Calculated properties

Task: estimate the DFT-HSE06 result for monoclinic tungsten dioxide.
Answer: spin moment per W atom 0.00 Bohr magnetons

Task: estimate the PBE0 result for Td-tungsten ditelluride.
Answer: spin moment per W atom 0.00 Bohr magnetons